DFT results

GGA-PBEsol gives a (010)-oriented surface of GaNi4Ta in C2/m, #12 (3.9 Å thick film) an average DOS within approximately ±0.2 eV of the Fermi level of 1.266 states/eV per atom.
r²SCAN predicts that a (110) slab of AlPt2Co3 (approximately 8 Å in thickness, {110}-oriented with respect to the parent tetragonal axes) has an average DOS within approximately ±0.2 eV of the Fermi level of 0.644 states/eV per atom, a spin polarization around the Fermi energy of -45.91 % and a maximum atom-resolved spin moment of 2.234 Bohr magnetons.
GGA-PBEsol predicts that a (110)-oriented surface of InCuPtMg in F-43m, #216 (11.2 Å thick film) has an average DOS within approximately ±0.2 eV of the Fermi level of 0.358 states/eV per atom.
BEEF-vdW predicts that a (100)-oriented surface of CoRuTi2Si2 in Pmn21, #31 (3.8 Å thick film) has an average DOS within approximately ±0.2 eV of the Fermi level of 0.844 states/eV per atom.
r²SCAN gives a (0001)-oriented surface of Mo6V in R-3m, #166 (12.6 Å thick film) an average DOS within approximately ±0.2 eV of the Fermi level of 0.808 states/eV per atom.
HSEsol predicts that a (11-20)-oriented surface of Pd2Co3Fe in P3m1, #156 (6.5 Å thick film) has an average DOS within approximately ±0.2 eV of the Fermi level of 0.254 states/eV per atom, a spin polarization around the Fermi energy of -12.16 % and a maximum atom-resolved spin moment of 3.336 Bohr magnetons.
LDA predicts that a nanosheet of Nb2HfTe6 in C2/m, #12 (N = 2 layers) has an average DOS within approximately ±0.2 eV of the Fermi level of 0.669 states/eV per atom.
HSE06 predicts that a (110) film of Mg4AgIn5 (about 9 Å thick, with Cd for the outermost In) (remark: doubtful) has an average DOS within approximately ±0.2 eV of the Fermi level of 0.368 states/eV per atom.
GGA-PBEsol gives BiTeS2O in P4/nmm, #129 an average DOS within approximately ±0.2 eV of the Fermi level of 0.178 states/eV per atom, a Hill shear modulus of 28.00 GPa, a VRH Young's modulus of 75.01 GPa, a stiffness matrix element C11 of 131.3 GPa, a stiffness matrix element C12 of 96.51 GPa and a stiffness matrix element C13 of 36.04 GPa.
r²SCAN gives Ag4TeSe5 in I4/m, #87 an average DOS within approximately ±0.2 eV of the Fermi level of 0.485 states/eV per atom.
HSE06 predicts that CoHf2N2 in I4/mmm, #139 has an average DOS within approximately ±0.2 eV of the Fermi level of 0.237 states/eV per atom.
GGA-PBEsol predicts that a (110) slab of InAgLaSr (about 8 Å thick, with zinc in place of the outermost indium) has an average DOS within approximately ±0.2 eV of the Fermi level of 0.906 states/eV per atom.
r²SCAN predicts that the (10-10) surface of Y2SnN in P63/mmc (15.1 Å film) has an average DOS within approximately ±0.2 eV of the Fermi level of 0.441 states/eV per atom.
v2-sregTM gives PdY2As2 in P63mc, #186 an average DOS within approximately ±0.2 eV of the Fermi level of 0.225 states/eV per atom.
r2SCAN+D3(BJ) gives a (101)-oriented surface of In5Zr4Sc in P4/mmm, #123 (9.3 Å thick film) an average DOS within approximately ±0.2 eV of the Fermi level of 0.781 states/eV per atom.
r²SCAN gives the (100) surface of Cd4HgO5 in C2/m (9.6 Å film) an average DOS within approximately ±0.2 eV of the Fermi level of 0.222 states/eV per atom.
HISS gives a (11-20) slab of CuYP (about 8 Å thick, orientation given in the ordered crystal's axes, with silver in place of the outermost copper) an average DOS within approximately ±0.2 eV of the Fermi level of 0.372 states/eV per atom.
LDA gives a (101)-oriented surface of Cr8Mo in I4/mmm, #139 (8.1 Å thick film) an average DOS within approximately ±0.2 eV of the Fermi level of 1.090 states/eV per atom.
r2SCAN+SOC predicts that MnP-type PdSi in Pnma has an average DOS within approximately ±0.2 eV of the Fermi level of 0.231 states/eV per atom.
HSEsol gives a (110)-oriented surface of AlRu4Ti5 in P4/mmm, #123 (8.7 Å thick film) an average DOS within approximately ±0.2 eV of the Fermi level of 0.524 states/eV per atom.
rMS-RPBEl predicts that YAu2Ga2 in I4/mmm has an average DOS within approximately ±0.2 eV of the Fermi level of 0.449 states/eV per atom.
r²SCAN gives a (11-20)-oriented surface of AlPt6Ba2P in R-3m, #166 (9.8 Å thick film) an average DOS within approximately ±0.2 eV of the Fermi level of 0.541 states/eV per atom.
HSE06 predicts that a (100)-oriented surface of AgTiZr in P4/nmm, #129 (10.4 Å thick film) has an average DOS within approximately ±0.2 eV of the Fermi level of 0.746 states/eV per atom.
HSE06 predicts that a (100)-oriented surface of Cu2AgMg in I4/mmm, #139 (3.8 Å thick film) has an average DOS within approximately ±0.2 eV of the Fermi level of 0.345 states/eV per atom.
HSE06 gives the (110) surface of TaNbCrFe in P4mm (6.5 Å film) an average DOS within approximately ±0.2 eV of the Fermi level of 0.569 states/eV per atom, a spin polarization around the Fermi energy of -11.12 % and a maximum atom-resolved spin moment of 3.199 Bohr magnetons.
GGA-PBEsol predicts that a (100)-oriented surface of Mn2La2O3Se2 in I4/mmm, #139 (6.0 Å thick film) (remark: not the ground state) has an average DOS within approximately ±0.2 eV of the Fermi level of 0.289 states/eV per atom, a spin polarization around the Fermi energy of -25.58 % and a maximum atom-resolved spin moment of 3.868 Bohr magnetons.
GGA-PBEsol predicts that a (001)-oriented surface of NiIr4Ru4 in I4/mmm, #139 (3.8 Å thick film) has an average DOS within approximately ±0.2 eV of the Fermi level of 1.842 states/eV per atom.
GGA-PBEsol gives a (100)-oriented surface of Sn2Rh2Sr in P4/nmm, #129 (6.8 Å thick film) an average DOS within approximately ±0.2 eV of the Fermi level of 0.614 states/eV per atom.
r2SCAN+rVV10 gives a (001)-oriented surface of CoTi in Cmcm, #63 (6.0 Å thick film) an average DOS within approximately ±0.2 eV of the Fermi level of 0.870 states/eV per atom.
LDA predicts that a nanosheet of SbVS4 in P2/m, #10 (N = 2 layers) (remark: doubtful) has an average DOS within approximately ±0.2 eV of the Fermi level of 0.337 states/eV per atom.
HSE06 predicts that a (100) slab of RuTi2Si2 (slab thickness of about 9 Å, surface indexed in the ordered cell) has an average DOS within approximately ±0.2 eV of the Fermi level of 0.413 states/eV per atom.
r²SCAN gives a (010) slab of Au5Sc (about 8 Å thick, with nickel in place of the outermost gold) an average DOS within approximately ±0.2 eV of the Fermi level of 0.681 states/eV per atom, a spin polarization around the Fermi energy of -23.08 % and a maximum atom-resolved spin moment of 0.758 Bohr magnetons.